Simulation summary

Compound; Symmetry; Case; Functional; Remark; Result
B1 magnesium monoxide; -; H(i) center, net spin 0 μB at charge +1 and 1 μB at charge 0; HISS; "one charge is never the lowest (negative U); this method missed its lab check"; "E(+/0) - E_VBM 6.30 eV; E_CBM - E(+/0) 1.51 eV"
ZnTe; F-43m; O on Te's site, neutral, O relaxed off the site, 1e20 defects/cm³; r2SCAN + T-matrix and Boltzmann transport; this method missed its lab check; "phonon thermal conductivity at 300 K with the defect's mass mismatch but unchanged force constants 14.8 W/mK; LTC at 300 K with the defect modelled solely by changes in interatomic force constants 7.73 W/mK"
perovskite BaTiO3 with 1 Mg for Ti and 1 O vacancy in 8 formula units; -; lowest arrangement found, stress-free, space group Cm, pseudocubic axes a ≤ b ≤ c; GGA-PBEsol; "not checked against measurements; the cell is polar, so this may be a frozen ferroelectric's response; includes local shifts around the defects"; ionic polarization P_ion (nominal charges) 13.1 μC cm⁻²
2H-aluminium nitride; -; Ca(Al) center, charge +1, spin 1, about Cs symmetry, nucleus: Al with 4 N at 1.87 to 1.90 Å, 4.54 Å from the atom with the most spin, mean of 2 alike; HSE; -; "²⁷Al nuclear quadrupole coupling constant (NQCC) -2.50 MHz; asymmetry parameter η 0.57; local spin population from Voronoi analysis 0.005 electrons; atomic p spin population ρp (PAW sphere) 0.003 electrons; d-projected spin magnetization within the atom's PAW sphere 0.001 electrons"
rock salt-type Al0.75Sc0.25N:Mg,Zr (8.33% Mg, 8.33% Zr, relative to all cations); -; stress-free, one quasi-random Al28Sc12Zr4Mg4N48 cell; GGA-PBEsol; the same calculation in r2SCAN+rVV10 missed its lab check; E − Ewz -10.9 meV per formula unit
clean GaAs(110) surface; -; "reaction AsH3(g) → AsH2* + H* (dissociative adsorption; AsH2 goes to the Ga atom and H to the N atom) at two bonded surface atoms (bare Ga and bare N), 1.35 nm² cell"; transition-state theory on RPBE//r2SCAN+rVV10; r2SCAN+rVV10 missed its lab check on barriers; "log₁₀ of the rate of crossing the barrier from the gas, per free site, in s⁻¹, at p = 1 Torr and T = 400 °C -2.6; log₁₀ of the rate of crossing the barrier from the gas, per free site, in s⁻¹, at p = 1 Torr and T = 550 °C -1.5; log₁₀ of the rate of crossing the barrier from the gas, per free site, in s⁻¹, at p = 1 Torr and T = 700 °C -0.8"
rutile tin(IV) oxide; P42/mnm; Os(Sn) center, charge +3, spin 1/2, about D2h symmetry, nucleus: O with 1 Os at 1.85 Å and 2 Sn at 2.26 to 2.27 Å, 1.85 Å from the atom with the most spin, mean of 2 alike; HSE; -; "principal component of A(¹⁷O) with the smallest absolute value 0.15 MHz; ¹⁷O A-tensor eigenvalue of intermediate magnitude -2.22 MHz; ¹⁷O A-tensor eigenvalue of largest magnitude 6.29 MHz; core-polarization contribution to the ¹⁷O isotropic hyperfine coupling constant -3.45 MHz"
clean hexagonal La2O3(0001); -; "surface O atom (bonded to 4 La; 1.0 Å below the adsorbate-free surface's top heavy atom) beside reacted SiH2Cl2 (split into ClH2Si (on La and O) and Cl (on La)), coverage 0.83 per nm²"; r2SCAN+rVV10; other products may be lower; "d_min(O–La) 2.32 angstrom; maximum O–La bond length 2.52 angstrom"